DFT results

r2SCAN+rVV10//rev-vdW-DF2 predicts that CO adsorbed on Si-terminated CoSi2(111) precovered with 3.6 CO per nm² (1.12 nm² cell) (remark: the same calculation in rev-vdW-DF2 missed its lab check on clean surfaces) has a binding energy to the surface (negative if bound) of -1.06 eV and a ΔE_ads relative to the clean surface (positive = weaker adsorption) of 0.69 eV.
harmonic transition-state theory on RPBE//rev-vdW-DF2 gives CH₂CHCH₂* dissociation to CH₂CHCH* + H* on the NiAl(110) surface exposing both Al and Ni a log10 of the forward rate constant in s⁻¹ at 200 °C of 2.3, a log10 of the forward rate constant in s⁻¹ at 300 °C of 4.1, a log10 of the forward rate constant in s⁻¹ at 400 °C of 5.3 and a log10 of the site-normalized backward rate constant in s⁻¹ at unit coverages, 300 °C of 7.2.
GGA-PBEsol gives Ge lattice diffusion in face-centred cubic Au (remark: the same calculation in r2SCAN missed its lab check) a ΔE_sub of Ge relative to the most stable Ge state there of 0.00 eV and an energy of the Ge_Au–v_Au pair above the most favourable Ge configuration there of 0.49 eV.
transition-state theory on r2SCAN+rVV10 predicts that the reaction O-H* + Mo(MeCp)(CO)2(NO) → O-Mo(CO)2(NO)* + MeCpH (Mo(MeCp)(CO)2(NO) = dicarbonyl(methylcyclopentadienyl)(nitrosyl)molybdenum) at a full inhibitor layer of acetylacetone (enol) (bound by Hacac + OH* → C5H7O2* + H2O; 3.6 per nm²), less one molecule per cell, on amorphous Al2O3 with 7.2 OH per nm² (1.11 nm² cell, gas at 10 Pa) (remark: not checked against measurements; one patch of a glass that a learned potential made; the slab has a lower form; with estimated vibrations) has an Arrhenius activation energy E_a with the adsorbed state as initial state, T = 250 °C of 1.70 eV, a base-10 logarithm of the Arrhenius A factor for reaction from the adsorbed precursor state in s⁻¹ at 250 °C of 11.7, a lg(k/s⁻¹) for the reaction starting from the adsorbed state, 250 °C of -4.7, a log10 of the backward rate constant (s⁻¹) at 250 °C of 8.4 and a log10 of the reactive sticking probability at 250 °C of -17.2.
r2SCAN+rVV10 gives Ce-doped monoclinic ZrO₂ (P21/c) with 6.25% of cation sites substituted (stress-free, one quasi-random Zr30Ce2O64 cell) an effective CN of Ce of 6.7, an average first-shell bond length of Ce of 2.252 Å, an effective CN of Zr of 6.7, an average first-shell bond length of Zr of 2.145 Å, an effective CN of O of 3.4 and an average first-shell bond length of O of 2.151 Å.
ωB97X-D3(BJ) predicts that gaseous [(InCl3)2]⁺ (doublet, cation of: indium trichloride dimer) has a zero-point energy correction of 0.225 eV, a minimum harmonic frequency ω_min of 51 cm^-1 and a highest harmonic frequency of 442 cm^-1.
LAK on r2SCAN geometries predicts that an O atom (bonded to 1 In, 1 Ga and 1 Zn at 1.83 to 2.04 Å) in amorphous oxide with a metal composition of In:Ga:Zn = 1:3:2 (defect-free, quenched sample 5) (remark: such values missed their lab check; a learned potential made the glass) has a ¹⁷O QCC (C_Q) of -4.25 MHz.
rev-vdW-DF2 predicts that a 5-layer stack of WSe2 in AbA CaC AbA CaC AbA stacking (sites lettered from the bottom, anions in capitals) (remark: not checked against measurements) has a VBM relative to the vacuum level above of -5.113 eV and a conduction band edge with respect to the vacuum level above the slab of -4.050 eV.
r2SCAN+rVV10 gives polar o-HfO₂ with 6.25% of the cations replaced by Ce ((001) film at +2% biaxial strain, one quasi-random Hf30Ce2O64 cell, uniform polarization reversal through the tetragonal structure) (remark: not checked against measurements; the tetragonal structure is no minimum here, so the path may pass by others) a total energy change on polarization reversal with the dopant configuration frozen of 3.3 meV per formula unit and a ferroelectric polarization P_s along c, half of the total reversal 2P_s of 44.5 μC/cm2.
r²SCAN gives an O atom (neighbours Ga at 1.89 Å (which has 4 O), Ga at 1.91 Å (4 O), Ga at 1.96 Å (4 O); 1.65 Å from the defect) at an O vacancy (charge +1; the missing O was bonded to 3 Ga; nearest metals Ga at 1.6 Å, Ga at 1.8 Å, Ga at 1.9 Å, Ga at 3.3 Å and Zn at 3.5 Å) in amorphous Ga-Zn oxide (Ga:Zn = 2:1) (remark: a learned potential made the glass; it may ionize in a larger cell; this form is never the stable one in HSE06) a s-projected atomic spin population (PAW sphere) of 0.015 electrons and a p-projected spin density integrated over the atomic PAW sphere of 0.043 electrons.
r2SCAN + Boltzmann transport with electron-phonon scattering gives cubic In2 Ir1 Li1 in Fm-3m (remark: this method missed its lab check) a phonon-limited electrical resistivity at 295 K of 8.98 μΩ-cm and an electron mean free path at 295 K, ρλ/ρ_ph of 10.9 nm.
r2SCAN+rVV10 gives a surface Ni atom (bonded to 12 Ni; 2.0 Å below the surface's top heavy atom; one of 16 alike) of clean Ni(111) a shortest Ni-Ni bond distance of 2.44 Å and a longest Ni–Ni bond length of 2.45 Å.
r²SCAN predicts that the hexagonal Be (10-10) surface in P6₃/mmc (15.7 Å slab, relaxed in the 1×1 cell, cut between atomic planes 1.31 Å apart) has an electron work function of 4.52 eV. Experiment gives Be (hcp, P63/mmc) a work function of 4.98 eV.
r²SCAN predicts that Mo on Hf's site in monoclinic HfO2 in P21/c has a nearest-neighbour Mo–O distance, charge state -1 of 2.03 Å, a displacement of Mo from the lattice site in charge state -1 of 0.20 Å, a nearest-neighbour Mo–O distance, charge state -4 of 2.10 Å and a displacement of Mo from the lattice site in charge state -4 of 0.65 Å.
PBE0-D3(BJ) on r2SCAN+rVV10 geometries gives the reaction Si-H + HBr → Si-Br + H2 of one molecule with one Si-H bond in a-SiN:H ([H] = 20 at.%, cell composition Si₄₄N₆₂H₂₆) (at one 1.47 Å bond picked as typical, with the attacked Si bonded to 1 H and 3 N, and the leaving H to 1 Si) (remark: not checked against measurements; the glass is a bond-switching model) an E(pre-reaction complex) − E(empty glass) − E(free molecule) of 0.36 eV.
HSE06 on r2SCAN geometries gives an In atom (bonded to 6 O at 2.09 to 2.27 Å) in amorphous oxide of In and Ga in the atomic ratio 1:1 (defect-free, quenched sample 3) (remark: such values missed their lab check, which had only other elements; a learned potential made the glass) a ¹¹⁵In NMR quadrupolar coupling parameter C_Q of 198 MHz.